Calculated properties

PBEsol on HSE06 geometries gives a Sc_Hf-W_Hf pair in monoclinic hafnium dioxide (P2_1/c) (charge -1, spin 1, about C1 symmetry, nucleus: O with 3 Hf at 2.13 to 2.26 Å and 1 W at 2.16 Å, 2.16 Å from the atom with the most spin) a ¹⁷O A_iso of 0.12 MHz, an A_dip(¹⁷O) (A∥ = A_iso + 2A_dip) of -2.56 MHz, a ¹⁷O quadrupole coupling constant of -1.85 MHz and a Voronoi spin population of the atom of 0.060 electrons.